Calculated properties

Q: What does r²SCAN give for an O atom (bonded to 1 In and 3 Zn; 2.76 Å from the defect) at interstitial H (charge +1; as a hydroxyl; nearest metals Zn at 2.4 Å, Zn at 2.5 Å, Zn at 2.6 Å, In at 2.7 Å and Zn at 2.9 Å) in amorphous InGaZnO4 (remark: not checked against measurements; a learned potential made the glass; includes a lasting rearrangement of the glass; without the cell's charged background, about 0.2 eV higher per unit of positive charge; with the core hole its sign may differ)?
A: The initial-state ΔBE(O 1s) vs. the O mean in the defect-free film is -0.07 eV and the initial-state ΔBE(O 1s) vs. the same atom without the defect is -0.09 eV.

Q: What does r²SCAN+rVV10 give for the reaction O-H* + TiI4 → O-TiI3* + HI on amorphous SiO2 with 4.1 OH per nm² (1.45 nm² cell) (remark: not checked against measurements; one patch of a glass that a learned potential made; the slab has a lower form)?
A: The reaction energy with the products still adsorbed, referenced to the separated reactants is -0.73 eV, the energy of the separated products relative to the separated reactants is -0.48 eV and the desorption energy of the gaseous by-product is 0.24 eV.

Task: estimate the PBE0-D3(BJ)//ωB97X-D3(BJ) result for the reaction SiCl2(CO)(g) + e⁻ → SiCl2⁺(g) + CO(g) + 2e⁻ (remark: not checked against measurements).
Answer: thermochemical threshold at 0 K 9.57 eV

Q: What does ωB97X-D3(BJ) give for gaseous GaMe(SiMe3) (name: methyl(trimethylsilyl)gallium)?
A: The zero-point energy EZP is 3.997 eV.

Task: estimate the PBEsol ΔSCF on r²SCAN+rVV10 geometries result for a C atom (bonded to H, 2 C and Ru; one of 5 alike) of intact adsorbed (benzene)(1,3-cyclohexadiene)ruthenium on adsorbate-free Ru(0001) (surface coverage 0.99 nm⁻²) (remark: its lab check passed, but had no case like this; partly dissociated, with a bond stretched by over 18%; at best metastable, as a reacted form is lower).
Answer: BE(C 1s) relative to the Fermi edge with single-line experimental calibration 284.28 eV

Task: estimate the PBE0-D3(BJ) result for the gas-phase reaction VBr2 → VBr + Br.
Answer: bond dissociation enthalpy at 298 K 389.8 kJ/mol and entropy of reaction at 298 K and 1 bar 128 J/(mol K)

Task: estimate the PBE0-D3(BJ) result for the gas-phase reaction BiMe2Ph → BiMe2 + Ph.
Answer: Bi-L bond length in the reactant (L = leaving ligand, bound through C) 2.242 Å, overall Wiberg-Mayer bond order between the leaving ligand and the rest of the complex 0.90, reciprocal of the compliance constant of the bond that breaks 193 N/m, q_Bader(leaving ligand) in the reactant -0.36 e and vertical bond dissociation energy, electronic energy only 277 kJ/mol

Task: estimate the transition-state theory on r²SCAN+rVV10 result for the reaction Mo(PhEt)2 → C16H19Mo* + H* (by C-H scission; Mo(PhEt)2 = bis(ethylbenzene)molybdenum) at a full inhibitor layer of (dimethylamino)trimethylsilane (bound by SiMe3(NMe2) → SiC5H14N* + ½ H2; 2.0 per nm²) on clean tungsten (110) surface (1.48 nm² periodic slab, gas held at 10 Pa) (remark: not checked against measurements; a structure isn't fully relaxed; an unconfirmed saddle; other bonds change too; the inhibitors move aside, over an unknown barrier; with estimated vibrations).
Answer: log10 γ (γ = reaction probability per collision) at 250 °C -8.0

Task: estimate the ωB97M-V//r²SCAN+rVV10 result for the reaction O-H* + SiMe3(NMe2) → O-SiMe3* + HNMe2 (first ligand exchange) on amorphous Al2O3 with 7.2 OH per nm² (1.11 nm² cell) (remark: not checked against measurements; one patch of a glass that a learned potential made).
Answer: E_ads before reaction (negative = bound) -1.30 eV, overall reaction energy, from separated reactants to separated products -1.07 eV, ΔE_rxn from the separated reactants to the separated products, at the most favourable site found -1.11 eV, E_rxn with the gaseous product still adsorbed, relative to the separated reactants -1.70 eV and desorption energy of the gaseous product 0.64 eV

Task: estimate the r²SCAN result for self-trapped holes (a peroxide at charge +2) in amorphous In-Ga oxide (In:Ga = 1:5) (on atoms within a few Å of an O site at the top of the valence band, originally bonded to Ga at 1.81 Å, Ga at 1.98 Å, In at 2.07 Å) (remark: a learned potential made the glass; not checked against measurements, and a related check on crystals missed; a single hole may be bound too weakly; one site in one model).
Answer: Ec − ε(1+/0) 1.93 eV and ε(1+/0) − Ev 0.13 eV

Task: estimate the scalar-relativistic ωB97M-V result for a pair of neutral Mg and Ca atoms in vacuum (zero of energy at infinitely separated atoms, lowest electronic state obtained) (remark: not checked against measurements).
Answer: pair potential V(r) at r = 0.125 Å 11917.3 eV, pair potential V(r) at r = 0.15 Å 8691.9 eV, pair potential V(r) at r = 0.2 Å 5012.6 eV, pair potential V(r) at r = 0.25 Å 3143.9 eV, pair potential V(r) at r = 0.3 Å 2123.9 eV and pair potential V(r) at r = 0.35 Å 1526.7 eV

Q: What does r²SCAN-D4//ωB97X-D3(BJ) give for the gas-phase reaction e + SiH2(AsH3) → SiH(AsH3) + H⁺ + 2e (remark: not checked against measurements)?
A: The thermochemical threshold at 0 K is 16.67 eV.

Task: estimate the HSE06 on r²SCAN geometries result for a Zn atom (with a share of the trapped electrons; neighbours O at 1.89 and 1.97 Å; nearest metal Ga at 2.37 Å; 2.52 Å from the defect) at an O vacancy holding one H (charge -1; as H on metal; the missing O was bonded to 2 Ga and 1 Zn; nearest metals Ga at 1.8 Å, Zn at 2.0 Å, Ga at 2.4 Å, Zn at 2.5 Å and Zn at 3.1 Å) in amorphous phase of In-Ga-Zn-O with 1:3:6 cation stoichiometry (remark: such values missed their lab check; a learned potential made the glass; it may ionize in a larger cell; metals trap two of the electrons, and in HSE06 such forms are almost never as stable as charge +1).
Answer: ⁶⁷Zn quadrupole coupling constant (C_Q) 50.9 MHz and ηQ 0.43

Task: estimate the rev-vdW-DF2 result for the band of the Si-H stretch of SiH bonded to Si (one mode per cell) at the reacting site after the step Si2H5* → SiH* + SiH4(g) (at two bonded surface atoms (Si-Si2H5 and Si-H)) on otherwise H-covered Si(110) (1.3 nm² cell) (remark: not checked against measurements; the product may have lower forms).
Answer: infrared band strength per cell for out-of-plane polarisation 2.7 km/mol

Task: estimate the rev-vdW-DF2 result for Sc(CH3NC(CH3)NCH2)Cp2 adsorbed on Sc/Si-terminated ScSi(010) (axes c < a < b) (remark: the program warned about an electronic state).
Answer: nearest surface Si distance from adsorbate Sc 2.73 Å, shortest scandium-scandium bond from adsorbate to surface 3.35 Å, nearest surface Sc distance from adsorbate C 2.33 Å, nearest surface Sc distance from adsorbate N 2.25 Å, nearest surface Sc distance from adsorbate H 2.27 Å and d_max(Sc-N) within the adsorbate 2.46 Å

Q: What does HSE06 on r²SCAN geometries give for an In atom (neighbours O at 2.11, 2.12, 2.17, 2.20, 2.23 and 2.48 Å; nearest metal Ga at 3.01 Å; 5.54 Å from the defect) at an O vacancy (charge +1; the missing O was bonded to 2 Ga and 1 Zn; nearest metals Ga at 1.7 Å, Zn at 2.9 Å, Ga at 3.0 Å, Ga at 3.1 Å and Ga at 3.3 Å) in amorphous phase of In-Ga-Zn-O with 1:3:2 cation stoichiometry (remark: a learned potential made the glass; this form is never the stable one in HSE06)?
A: The s-orbital spin population in the atom's PAW sphere is 0.002 electrons, the on-site p spin magnetisation within the PAW radius is 0.001 electrons and the spin-up minus spin-down d occupation in the atom's PAW sphere is 0.001 electrons.